Ti6Ta2Mo [P-3], (11-20) surface, 7.8 Å film | r²SCAN+SOC (remark: doubtful: it includes the strain energy of another functional's geometry) | surface energy σ: 2.22 J/m^2
tetragonal VW8 [I4/mmm, No. 139], (110) slab, 13.3-Å-thick slab | HSEsol (remark: doubtful: it includes the strain energy of another functional's geometry) | surface energy σ: 3.93 J/m^2
hexagonal AsPdRh [P-62m, No. 189], (10-10) slab, 5.6-Å-thick slab | mBEEF (remark: doubtful: it includes the strain energy of another functional's geometry) | surface energy σ: 1.37 J/m^2
orthorhombic Ag3Au4 [Immm, No. 71], (110) slab, 11.7-Å-thick slab | DFT (PBEsol) | surface energy σ: 1.02 J/m^2
cubic CoNiZnZr [F-43m, No. 216], (110) slab, 4.2-Å-thick slab | DFT (r2SCAN) | surface energy σ: 1.72 J/m^2
rhombohedral HfN4NbZr2 [R-3m, No. 166], (11-20) slab, 4.8-Å-thick slab | PET-OMat-S (machine-learned potential) | surface energy σ: 2.31 J/m^2
tetragonal CrGeO4 [I41md, No. 109], (110) slab, 8.8-Å-thick slab | HSE03 (remark: doubtful: it includes the strain energy of another functional's geometry) | surface energy σ: 1.24 J/m^2
YZrGe [P4/nmm], (100) surface, 12.4 Å film | DFT (PBEsol) | surface energy σ: 1.63 J/m^2
Fr4TlBr5 [I4], (110) surface, 16.0 Å film | DFT (PBEsol) | surface energy σ: 0.14 J/m^2
tetragonal LiO4PZn [I-4, No. 82], (100) slab, 4.7-Å-thick slab | hybrid DFT (HSE06) | surface energy σ: 0.65 J/m^2
Ca2Pt2In [C2/c], (010) surface, 5.6 Å film | DFT (PBEsol) | surface energy σ: 0.96 J/m^2
tetragonal IrTa8 [I4/mmm, No. 139], (110) slab, 13.7-Å-thick slab | DFT (PBEsol) | surface energy σ: 2.90 J/m^2
shcherbinaite (O5V2), (100) slab, 5.3-Å-thick slab | PET-OMAD-S (machine-learned potential) | surface energy σ: 0.31 J/m^2
Fe3Si [P63/mmc], (0001) surface, 8.1 Å film | rVV10 | surface energy σ: 2.06 J/m^2
orthorhombic Cd2HgSSe2 [Cmc21, No. 36], (010) slab, 7.4-Å-thick slab | sX-LDA (remark: doubtful: it includes the strain energy of another functional's geometry) | surface energy σ: 0.35 J/m^2
Ba2Ag2CoO2Se2 [I4/mmm], (100) surface, 8.1 Å film | DFT-LDA (remark: doubtful: it includes the strain energy of another functional's geometry) | surface energy σ: 0.99 J/m^2